First-principles data

compound & symmetry & method & result \\
\hline
Sc3AlO6 & Cmc2_1, no. 36 & r²SCAN shifted to the HSE06 gap & n (E ∥ a, λ = 589 nm) 2.00; n_b(589 nm) 1.97; refractive index along the c axis at 589 nm 2.00 \\
CeNiSi & I41md & r2SCAN & reflectivity for light of wavelength 450 nm 47 %; reflectivity for light of wavelength 550 nm 57 %; reflectivity for light of wavelength 633 nm 60 %; reflectivity for light of wavelength 650 nm 59 % \\